BSbO4 [I-4], (100)-oriented surface, 9.6 Å thick film; DFT (LDA) (remark: doubtful: it includes the strain energy of another functional's geometry); surface energy: 1.3 J/m2
Pt2LaGeSi [P4/nmm], (100)-oriented surface, 8.7 Å thick film; PW91 (remark: doubtful: it includes the strain energy of another functional's geometry); surface energy: 1.1 J/m2
α-ditantalum carbide, (10-10)-oriented surface, 5.4 Å thick film; rev-vdW-DF2 (remark: doubtful: it includes the strain energy of another functional's geometry); surface energy: 3.9 J/m2
Ga2RbCsS4 [C2], (100)-oriented surface, 7.1 Å thick film; DFT-PBE; surface energy: 0.1 J/m2
rutile titanium(IV) oxide, (001)-oriented surface, 8.9 Å thick film; DFT-PBE; surface energy: 1.0 J/m2; vs expt.: TiO2 (rutile, P42/mnm): mean surface energy = 2.2 J/m² (anhydrous surface)
WVN2 [P-6m2], (11-20)-oriented surface, 5.7 Å thick film; PET-MAD-S 1.6 (machine-learned potential); surface energy: 2.9 J/m2
delafossite PdCoO2 [R-3m], (11-20) surface, 7.2 Å film; PET-MAD-S 1.6 (machine-learned potential); surface energy: 2.0 J/m2
Ru2TiTa [P4/mmm], (110)-oriented surface, 6.5 Å thick film; DFT-PBEsol; surface energy: 2.6 J/m2
AlGaInAs3 [P3m1], (11-20)-oriented surface, 8.2 Å thick film; rSCAN (remark: doubtful: it includes the strain energy of another functional's geometry); surface energy: 0.6 J/m2
Hf3C2N [Immm], (010) surface, 6.8 Å film; AM05 (remark: doubtful: it includes the strain energy of another functional's geometry); surface energy: 1.9 J/m2
HfTiSi4 [Amm2], (010) surface, 5.4 Å film; MACE-MPA-0 (machine-learned potential); surface energy: 2.0 J/m2
RuCoNiGe6 [P3m1], (11-20) surface, 8.1 Å film; PET-MAD-S 1.6 (machine-learned potential); surface energy: 1.0 J/m2
Cu2TlSe2 [I4/mmm], (100) surface, 7.6 Å film; BLYP (remark: doubtful: it includes the strain energy of another functional's geometry); surface energy: 0.1 J/m2
In2NP [P3m1], (11-20)-oriented surface, 3.8 Å thick film; DFT-PBE; surface energy: 0.4 J/m2
L10 PdNi [P4/mmm], (110)-oriented surface, 9.4 Å thick film; MEAM (force field); surface energy: 1.7 J/m2
Cu2CdTiS4 [I-42m], (100) surface, 5.4 Å film; DFT-PBEsol; surface energy: 0.7 J/m2